Computed values

According to PBEsol on HSE06 geometries, an Y(In) center in bixbyite In2O3 (charge +1, spin 1/2, on the In site with 6 O at a mean 2.19 Å, about C2 symmetry, nucleus: In with 6 O at 2.15 to 2.18 Å, 2.15 Å from the atom with the most spin) (remark: the isotropic part lacks core polarization) has a ¹¹⁵In isotropic hyperfine constant of -135 MHz and an anisotropic ¹¹⁵In hyperfine interaction constant b (A∥ = a + 2b) of -2.43 MHz.
According to RPBE ΔSCF on r2SCAN+rVV10 geometries, a surface Mo atom (bonded to 10 Mo, and to 2 C and W of the adsorbate; 0.1 Å above the adsorbate-free surface's top heavy atom) beside intact adsorbed W(CO)6 on clean Mo(110) (coverage 0.89 per nm²) (remark: its lab check passed, but had no case like this; partly dissociated, with a bond stretched by over 18%) has a Mo 3d5/2 binding energy (referenced to the Fermi level, calibrated to one measured line) of 227.89 eV and a Mo 3d5/2 relative binding energy (substrate line set to zero) of -0.01 eV.
At the r2SCAN ΔSCF on HSE06 geometries level, an Al atom (bonded to 5 O at 1.83 to 1.95 Å; 4.4 Å from the defect's centre; 1.0 Å into the amorphous Al2O3 from the interface) at interstitial H (charge +1; 2.2 Å into the amorphous Al2O3 from the interface) in a stack of amorphous ZrO2 film on amorphous Al2O3 (remark: atoms' shifts narrowly missed their lab check; one small model of the interface; includes a wider rearrangement of the stack; the frozen core made Al's shifts 12% off in test molecules) shows an Al 2p core-level shift (CLS) referenced to the same atom in the defect-free cell of 0.10 eV.
At the rev-vdW-DF2 level, CH3CHC on the mixed aluminum/scandium-terminated Al3Sc (111) surface shows a d(C_ads–Al_surf), shortest of 2.05 Å, a d(C_ads–Sc_surf), shortest of 2.24 Å, a longest C-C bond length in the adsorbate of 1.50 Å and a C–H bond length in the adsorbate of 1.10 Å.
At the ωB97M-V/SMD//B3LYP-D4 level, the second transition state in the aqueous cleavage of the Si-O bond of SiF2-O in the ring SiF2O(SiH2O) (a cluster model of strained SiO2) by HF (3 further explicit waters, etchant at 1 mol/L, associative path; at this point: Si-F forms and 2 H transfers) shows a Si-O Wiberg bond order (bond to the leaving group) of 0.59, an IAO partial charge of the central Si of 1.93 e, an IAO partial charge of the leaving oxygen atom of -1.07 e and a Wiberg bond index (WBI) for the incipient Si–F bond of 0.22.
According to r2SCAN+rVV10, a surface Ru atom (bonded to H and 9 Ru, and to C of the adsorbate; 0.1 Å above the adsorbate-free surface's top heavy atom; one of 2 alike) beside the adsorbed product of the step Ru(EtCp)2 → C14H17Ru* + H* (Ru(EtCp)2 dissociates at a C-H bond of an ethyl's CH3) on clean Ru(0001) (coverage 0.99 per nm²) (remark: the product may have lower forms) has a r(Ru-H) of 1.89 Å, a min. Ru-Ru bond distance of 2.58 Å, a longest Ru-Ru bond distance of 2.81 Å and a Ru–C bond length to the adsorbate of 2.16 Å.
According to PBE0-D3(BJ)//ωB97X-D3(BJ), the gas-phase dissociative electron attachment e⁻ + Ir(EtCp) → Ir⁻ + EtCp (remark: not checked against measurements) has a thermochemical threshold E_th(0 K) of 1.51 eV.
According to DFT (r2SCAN), a freestanding (110) thin film (t = 1.05 nm) of AlRh (space group No. 221) (5 atomic layers, with 8 N atoms/nm² adsorbed in an ordered layer on the top face, 300 K, current along [1-10]) (remark: not checked against measurements; magnetic here, unlike the bulk, perhaps spuriously; functionals differ widely on its moments; the adsorbed layer is unstable against desorbing as molecules) has a Sharvin conductance per unit width with E_F shifted by -0.2 eV of 6.46 G₀/nm, a Sharvin conductance per unit width with E_F shifted by -0.1 eV of 5.79 G₀/nm, a Sharvin conductance per unit width with E_F shifted by +0.1 eV of 4.54 G₀/nm and a Sharvin conductance per unit width with E_F shifted by +0.2 eV of 4.53 G₀/nm.
At the ωB97X-D3(BJ) level, the reactant complex of the gas-phase abstraction Pt(acac)2 + OH → Pt(CH3C(O)CHC(CH2)O)(acac) + H2O (doublet; acac: acetylacetonate) shows a S − ΣS(free reactants) at 298 K, 1 bar of -104.8 J/(mol K), a sum of Hirshfeld atomic charges Σq over the fragment from reactant 1 of 0.09 e and a summed atomic spin populations Σρ_spin of the reactant 1 fragment of 0.01.
According to B3LYP-D4/C-PCM, the first transition state in the aqueous cleavage of the Si-N bond of Si(OSi(OH)3)(OH)2-NHSiH3 (a cluster model of nitride with silica on it) by water (3 further explicit waters, in pure water, associative path; at this point: Si-O forms) has a Si–N_LG distance (LG: leaving group) of 1.863 Å, an unsigned wavenumber of the imaginary mode of 140 cm-1, a bond-forming Si–O distance of 2.362 Å and a forming bond–leaving group bond angle of 177 deg.
At the DFT (r2SCAN) level, W substituted at the Zr position in non-crystalline Ru50Zr50 (mean over sites) (remark: not checked against measurements; a learned potential made the glass; only 1 site gave a value; sites were chosen for an easy hop of the host's atom) shows an impurity–vacancy binding energy with a neighboring V_Zr (positive values mean attraction) of -0.13 eV and a migration barrier into a neighboring Zr vacancy of 0.73 eV.
According to ωB97M-V//ωB97X-D3(BJ), the gas-phase reaction SiCl4 + H2O2 → SiCl3OOH + HCl has a κ_Eckart (highest TS, 100 °C) of 1.2, a κ_Eckart (highest TS, 200 °C) of 1.1, a κ_Eckart (highest TS, 300 °C) of 1.1 and a κ_Eckart (highest TS, 400 °C) of 1.1.
According to DFT (r2SCAN), Al impurity at the fcc-Cu Σ13(510)[001] STGB (one solute atom per 0.98 nm²) (remark: not checked against measurements) has a surface segregation energy from a substitutional site in bulk Cu, solute left at its as-cleaved site (negative if bound) of -0.07 eV.
According to transition-state theory on HSE06-D3(BJ)//r2SCAN+rVV10, bis(cyclopentadienyl)ruthenium adsorbed on a full inhibitor layer of butanal (bound by butanal → C4H8O*; 0.9 per nm²) on a-Si3N4 slab terminated by NH2 (4.3 nm⁻²) and NH (4.3 nm⁻²) (1.16 nm² cell, gas at 10 Pa) (remark: not checked against measurements; one patch of a glass that a learned potential made; the slab has a lower form; with estimated vibrations) has a log10 θ_mol,eq (fractional, non-reactive) at 250 °C of -3.6.
At the PBE0-D3(BJ)/SMD//B3LYP-D4 level, the aqueous reaction HF + SiH2(NH2)(NHSiH3) → SiH2F(NH2) + SiH3(NH2) (undissociated molecules at 1 mol/L in pure water, no explicit solvent) (remark: checked against only a few measurements; the continuum hydrates HF too weakly) shows a free energy of reaction ΔG_r (T = 25 °C) of -74.0 kJ mol⁻¹.
At the a collision-limit estimate on ωB97M-V//PBE0-D3(BJ) level, the gas-phase reaction Rh(thd)(C2H4)2 → Rh(thd)(C2H4) + C2H4 (thd: 2,2,6,6-tetramethyl-3,5-heptanedionato) (remark: not checked against measurements) shows an upper limit of log10 k∞ (k∞ in s⁻¹) at 200 °C of 1.3, an upper limit of log10 k∞ (k∞ in s⁻¹) at 300 °C of 4.4 and an upper limit of log10 k∞ (k∞ in s⁻¹) at 400 °C of 6.6.
At the ωB97M-V//ωB97X-D3(BJ) level, gaseous SbH2F (name: fluorodihydridoantimony) (remark: not checked against measurements) shows an ionization energy without geometry relaxation of 10.30 eV, an adiabatic IE with rearrangement upon ionization of 9.32 eV, an adiabatic electron affinity (AEA) of 0.37 eV and an anion VDE of 1.87 eV.
According to DFT (r2SCAN), an O2_i molecule in a-In-Ga-Zn-O at an In:Ga:Zn atomic ratio of 1:4:1 (charge 0, as a triplet O2 molecule, with O bonded to no metal, and O bonded to no metal) (remark: a learned potential made the glass) has an O–O bond distance of 1.204 Å, a highest harmonic wavenumber of the defect with the host atoms frozen of 1609 cm-1 and an avg. Bader charge per atom of that O of -0.03 e.
At the RPBE ΔSCF on r2SCAN+rVV10 geometries level, an N atom (bonded to N, and to Ir of the surface) of intact adsorbed N2O on clean Ir(111) (coverage 0.98 per nm²) (remark: at best metastable, as a reacted form is lower) shows a N 1s binding energy (referenced to the Fermi level, calibrated to one measured line) of 397.41 eV.
At the hybrid DFT (HSE06) level, a Cl(C) center in C (space group No. 227) (charge +2, spin 1/2, about C3v symmetry, nucleus: C with 4 C at 1.54 to 1.55 Å, 2.54 Å from the atom with the most spin, mean of 6 alike) shows an isotropic ¹³C hyperfine coupling constant of 6.52 MHz, a dipolar ¹³C hyperfine coupling constant T (A∥ = a_iso + 2T) of 1.08 MHz, a net spin within the atom's Voronoi cell of 0.006 electrons, a spin-up minus spin-down s occupation in the atom's PAW sphere of 0.001 electrons and a net p-electron spin within the atom's projector augmented-wave sphere of 0.004 electrons.
According to r2SCAN+rVV10 + spin-orbit coupling, Pd-for-Mo substitution in a freestanding 2H-phase MoTe2 monolayer (remark: such values missed their lab check) has a (0/−) defect level above the top of the valence band of 0.75 eV, a (0/−) defect level below the bottom of the conduction band of 0.29 eV, a (0/-1) charge transition level relative to the vacuum level of -4.20 eV, a (−/2−) defect level above the top of the valence band of 1.45 eV, a (−/2−) defect level below the bottom of the conduction band of -0.42 eV and a (-1/-2) charge transition level relative to the vacuum level of -3.49 eV.
According to optB88-vdW//rev-vdW-DF2, the reaction TaCp(CO)3* → TaCp(CO)2* + CO* on Al-terminated Al3Ta(110) (remark: the same calculation in rev-vdW-DF2 missed its lab check) has a reaction barrier measured from the adsorbed reactant of 1.18 eV.
According to rev-vdW-DF2, Ti(N(CH3)2)2Cl adsorbed on Si-terminated C54-TiSi2(111) (remark: some starts fell apart, so it may be short-lived) has a d(Ti_ads–Si_surf), shortest of 2.60 Å, a shortest Ti_ads–Ti_surf distance of 3.13 Å, a d(N_ads–Si_surf), shortest of 1.84 Å, a r_max(Ti–N), adsorbate-internal bonds of 2.33 Å, a r_max(C–N), adsorbate-internal bonds of 1.49 Å and a Ti–Cl bond length in the adsorbate of 2.28 Å.
At the DD-r2SCAN level, an As(Ge) center in rutile GeO2 (space group No. 136) (in its lowest form at each charge) (remark: not checked against measurements) shows an algebraically smallest eigenvalue of P_ij, the elastic dipole tensor, in the -1 charge state with E_F at the valence-band edge (positive if the crystal expands) of 11.9 eV, a second-largest principal value of the elastic dipole tensor P_ij at q = -1 with the Fermi level at the valence band edge (positive sign for expansion) of 22.3 eV and a highest elastic dipole principal value for the defect with charge -1, Fermi level at the top of the valence band (expansion positive) of 24.2 eV.